amorphous In-Ga-Zn oxide (In:Ga:Zn = 2:1:3), O atom (bonded to 2 In and 1 Zn; 2.39 Å from the defect) at interstitial H (charge -1; as H on metal; nearest metals Zn at 1.6 Å, In at 1.9 Å, In at 3.1 Å, In at 3.3 Å and Zn at 3.5 Å)
functional: HSE06 on r2SCAN geometries
remark: such values missed their lab check; a learned potential made the glass; usually not the lowest form at this charge
¹⁷O quadrupolar coupling constant C_Q: 5.01 MHz

amorphous In-Ga-Zn-O (In:Ga:Zn = 1:4:1), O atom (bonded to 1 In, 2 Ga and 1 Zn at 1.81 to 2.42 Å), pristine, quenched model 6
functional: HSE06 on r2SCAN geometries
remark: such values missed their lab check; a learned potential made the glass
¹⁷O quadrupolar coupling constant C_Q: 4.23 MHz

a-Ga2O3, O atom (bonded to 3 Ga; 3.51 Å from the defect) at an O vacancy (charge +2; the missing O was bonded to 3 Ga; nearest metals Ga at 2.1 Å, Ga at 2.2 Å, Ga at 3.0 Å, Ga at 3.1 Å and Ga at 3.3 Å)
functional: DFT (r2SCAN)
remark: such values missed their lab check; a learned potential made the glass
¹⁷O quadrupolar coupling constant C_Q: 6.01 MHz
quadrupolar asymmetry: 0.35

non-crystalline In-Ga oxide of metal composition In:Ga = 2:1, O atom (bonded to 2 In and 1 Ga at 1.85 to 2.18 Å), pristine, quenched model 5
functional: HSE06 on r2SCAN geometries
remark: such values missed their lab check; a learned potential made the glass
¹⁷O quadrupolar coupling constant C_Q: 4.91 MHz